Calculations on Al8NiCu3 [Pm-3m] (same cell size and shape as NiPt3Al8) with DFT (PBEsol) yield a lowest optical phonon at the zone centre (negative if imaginary) of 146.3 cm⁻¹.
Calculations on Ga5N2P2As [Imm2] with DFT (r2SCAN) yield a lattice constant a of 3.649 Å, a lattice constant b of 3.650 Å, a lattice constant c of 24.95 Å, a density of 5.131 g/cm³ and a mean distance to the nearest neighbour of 2.186 Å.
With DFT (PBEsol), we obtain for TlCaSbBr3Cl3 [P1] a mean electronic relative permittivity of 4.002 and a long-wavelength refractive index (mean over directions) of 2.001.
Calculations on Co4CuTa [F-43m] with r2SCAN+rVV10 yield a volume of 11.9 Å³/atom.
Calculations on Be2SrP2 [P-3m1] with PBEsol on HSE06 bands + SOC yield an electron mobility at 300 K (mean over directions) of 68.38 cm²/(V s), an electron mobility at 300 K (in the basal plane) of 98.86 cm²/(V s), an electron mobility at 300 K (along c) of 7.421 cm²/(V s), a hole mobility at 300 K (mean over directions) of 170.3 cm²/(V s), a hole mobility at 300 K (in the basal plane) of 201.4 cm²/(V s) and a hole mobility at 300 K (along c) of 108.1 cm²/(V s).
Calculations on GaMn2AgSe4 [I-42m] with GW (G₀W₀@HSE06) (remark: not the ground state) yield a calculated band gap of 1.87 eV.
Calculations on InScRb2IBr5 [P1] with DFT (PBEsol) (remark: doubtful) yield a mean electron mass of 0.99 m_e.
With DFT (r2SCAN), we obtain for HfP2 [P4/nmm] (remark: without LO-TO splitting) a top optical phonon of 323 cm-1.
Calculations on Co2TbSi2 [I4/mmm] with DFT (PBEsol) yield a lattice constant a of 3.825 Å, a lattice constant c of 9.643 Å, a density of 7.838 g/cm³, a mean distance to the nearest neighbour of 2.392 Å and a mean distance from Co to its 4 nearest neighbours of 2.246 Å. In experiments on Co2TbSi2 (I4/mmm), a = 3.901, c = 9.797 Å (ThCr2Si2 type, powder, X-ray diffraction).
With optB88-vdW, we obtain for Cs2K2CdP2 [R-3m] an energy of formation of -0.52 eV/atom.
Calculations on Ag2BaSiSe4 [I-42m] with DFT (r2SCAN) (remark: without LO-TO splitting) yield a top optical phonon of 408 cm-1.
With PBEsol+D3, we obtain for SnCsH2Br [Cm] (remark: without LO-TO splitting) a top optical phonon of 1506 cm-1.
With DD-PBE0+SOC, we obtain for HgP2 [Pna21] (-0.75% uniaxial strain along [001]) a calculated smallest direct gap of 1.754 eV.
Calculations on Rb2CdSnBr6 [R3] with AM05 yield a mean electron mass of 0.33 m_e.
With SCAN, we obtain for RbCl2F [P4/mmm] (ε_[100] = -0.5%, uniaxial) a volume of 26.5 Å³/atom.
With TASK, we obtain for MgCd3S3Se [P3m1] a calculated band gap of 2.59 eV.